Computed values

LAK on r²SCAN geometries predicts that an O atom (bonded to 3 In and 1 Zn; to 3 In and 2 Zn without the defect; 3.80 Å from the defect) at interstitial H (charge -1; as H on metal; nearest metals Ga at 1.8 Å, Zn at 1.8 Å, Zn at 2.0 Å, Ga at 2.7 Å and In at 3.5 Å) in amorphous InGaZnO4 (cooled at 270 K/ps) (remark: such values missed their lab check; a learned potential made the glass; usually not the lowest form at this charge) has a quadrupole coupling C_Q of ¹⁷O of 2.52 MHz.
DFT (r2SCAN) predicts that MnP-type rhodium monoarsenide (r2SCAN cell and atomic positions, with c > a > b) has a ballistic conductance per area (across the (001) plane) of 0.433 ×10¹⁵ S/m², a ballistic conductance per area (across the (100) plane) of 0.280 ×10¹⁵ S/m², a ballistic conductance per area (across the (010) plane) of 0.362 ×10¹⁵ S/m², a ballistic conductance per area (across the (110) plane) of 0.350 ×10¹⁵ S/m², a ballistic conductance per area (across the (101) plane) of 0.362 ×10¹⁵ S/m² and a ballistic conductance per area (across the (011) plane) of 0.392 ×10¹⁵ S/m².
B2GP-PLYP-D3(BJ)//ωB97X-D3(BJ) gives the gas-phase dissociative electron attachment e⁻ + SiCl3(NMe2) → SiCl3⁻ + NMe2 (remark: not checked against measurements) a thermochemical threshold energy at 0 K of 1.31 eV.
r²SCAN+rVV10 gives (benzene)(1,3-cyclohexadiene)ruthenium adsorbed on dried amorphous SiO2, with strained, exposed Si and 1.4 free OH per nm² (associative (non-dissociative) adsorption at 0.69 nm⁻²) (remark: one small patch, and a learned potential made the glass; the surface is metastable, as it has a lower form) a deformation energy of the surface of 1.73 eV, a deformation energy of the adsorbate of 2.11 eV, an interaction energy of the deformed adsorbate and surface of -4.92 eV and a nonlocal dispersion term of the adsorption energy of -0.51 eV.
DFT (PBEsol) gives wurtzite Al0.75Sc0.25N doped with 8.33% B on the cation sites ((0001) growth plane, -3% biaxial strain, disorder represented by a single quasi-random Al32Sc12B4N48 supercell) (remark: the same calculation in r2SCAN+rVV10 missed its lab check) an electromechanical coupling kt² of 7.8 %.
LAK + Boltzmann transport with a constant mean free path gives BaPd2P4 (I4/mmm) (r2SCAN structure) (remark: the same calculation in r2SCAN missed its lab check) an apparent carrier density from the size of the mean Hall coefficient at 295 K of 0.353 ×10²² cm⁻³ and a Hall mobility at 295 K per nm of mean free path of 5.25 cm²/(V s).
DFT (r2SCAN) predicts that an unsupported (100) film with a thickness of 0.73 nm, made of ruthenium monosilicide (RuSi) (Pm-3m, no. 221) (5 atomic planes, top and bottom surfaces terminated by silicon) (remark: magnetic here, unlike the bulk, perhaps spuriously) has a largest atomic magnetic moment of 0.17 μB, a lowest atomic magnetic moment (negative if opposed to the largest) of 0.00 μB and a net sum of the atomic magnetic moments (per 5-atom cell) of 0.66 μB.
DFT (r2SCAN) predicts that an O atom (bonded to 4 In; 2.72 Å from the defect) at an O vacancy (charge +2; the missing O was bonded to 4 In; nearest metals In at 2.1 Å, In at 2.2 Å, In at 2.9 Å, In at 3.0 Å and In at 3.9 Å) in amorphous In2O3 (a-In2O3) (remark: such values missed their lab check; a learned potential made the glass) has a quadrupole coupling C_Q of ¹⁷O of 1.27 MHz and a field-gradient asymmetry η of 0.65.
ωB97M-V/C-PCM//B3LYP-D4 gives Si–Si bond scission in Si(SiH3)(OH)2-SiH3 (Si cluster model) by aqueous F⁻ in the presence of NH4⁺ (3 more waters included explicitly, 1 mol dm⁻³ etchant with its components already associated, proceeds associatively) (remark: this method missed its lab check) a Gibbs energy of the product complex relative to the separated reactants (25 °C) of -94.0 kJ/mol.
ωB97X-D3(BJ) gives gaseous MoCl5(SMe2)⁺ (singlet, cation of: pentachloro(dimethyl sulfide)molybdenum) (remark: a ground state's spin is unsure) a zero-point energy of 2.354 eV.
RPBE on r²SCAN geometries predicts that Au_Ti in dititanium nitride (Ti2N) (P4_2/mnm, no. 136) (rich limits from the elemental reference phases or the onset of spontaneous vacancy formation, neglecting secondary compound phases) (remark: not checked against measurements) has a solution energy (Ti-rich, Au from bulk Au) of 3.78 eV and a solution energy (N-rich, Au from bulk Au) of 2.00 eV.
DFT (r2SCAN) predicts that Ir (Fm-3m) (in tension along [110], other stresses relaxed) has a strain energy (at 1% tensile strain) of 2.6 meV/atom, a strain energy (at 2.5% tensile strain) of 15.4 meV/atom, a strain energy (at 5% tensile strain) of 55.7 meV/atom and a strain energy (at 7.5% tensile strain) of 111.9 meV/atom.
RPBE ΔSCF on r²SCAN+rVV10 geometries gives a surface Al atom (bonded to 6 Ru and 4 Al, and to I and Hf of the adsorbate; 0.1 Å below the adsorbate-free surface's top heavy atom; one of 2 alike) beside intact adsorbed HfI4 on bare RuAl(110) (coverage 1.00 per nm²) (remark: its lab check passed, but had no case like this; partly dissociated, with a bond stretched by over 18%; its calibration, in a metal, may not carry over) a core-level Al 2p3/2 binding energy (from the Fermi level, calibrated to one measured line) of 72.11 eV.
optB88-vdW//rev-vdW-DF2 predicts that the elementary step cyclo[C(C(C)(CH))CHCHC(CH2)CHCH]* + O* -> cyclo[C(C(C)2)CHCHC(CH2)CHCH]* + OH* on the Ru(0001) surface (remark: the same calculation in rev-vdW-DF2 missed its lab check) has an activation barrier from the separately adsorbed reactants of 1.63 eV.
r²SCAN-D4//ωB97X-D3(BJ) gives the appearance of H⁺ from gaseous NiHCl under electron impact (co-products: NiCl + 2 e⁻) (remark: not checked against measurements) a thermochemical threshold energy at 0 K of 16.31 eV.
r²SCAN+rVV10 in VASP gives SiCl4 adsorbed on a bare AlN(10-10) slab (associative (non-dissociative) adsorption at 1.08 nm⁻²) (remark: not checked against measurements; at best metastable, as a reacted form is lower in r2SCAN+rVV10) an adsorption energy (negative if bound) of -0.77 eV.